DFT results

N2 Ru1 Ta1 (Pmm2, orthorhombic); BLYP; calculated band-gap energy 0.00 eV
Ba1 Mo1 O6 P1 (P312, trigonal); r2SCAN meta-GGA (remark: not the ground state); mean atomic volume 13.7 A^3/atom
Mn2AlB2 MAB phase (Cmmm), -2% uniaxial strain along [100]; r2SCAN meta-GGA; distance from manganese to the furthest atom in its first coordination sphere 2.174 Å; mean lateral strain ε_lat 0.652 %
I1 Na1 O6 Pt1 (P312, trigonal); DFT-LDA; mean atomic volume 12.5 A^3/atom
Cd1 Hg1 Se3 Te1 Zn2 (Cm, monoclinic); HSE06 hybrid DFT; calculated band-gap energy 1.15 eV
Ag2CdPbTe4 (I-42m); HSE06 hybrid DFT; mean atomic volume 34.9 A^3/atom
Cd2 Hg2 Mg1 Se5 (I-4m2, tetragonal); HISS; CBM effective mass 0.11 mₑ
δ-hafnium(III) nitride, sheared by +3.6% between the [110] and [001] axes; DFT (PBEsol); lowest q = 0 optical phonon frequency ν_opt (minus sign if imaginary) 498.2 1/cm; electron-phonon mass enhancement parameter λ 0.708; electron mean free path at 300 K 6.131 nm